DFT results

Q: What does r2SCAN meta-GGA give for Zn at the Cu(111)/Ti(0001) coincidence interface (ground-state site, 1 solute atom / 0.66 nm², 4:3 surface-cell match, in-plane rotation 30°, strain in Ti -0.6% and -0.6%) (remark: an idealized interface, with no sites tried inside the Ti)?
A: The shortest Zn-Cu distance from the solute is 2.52 Å and the Voronoi volume of the Zn solute is 11.8 Å³.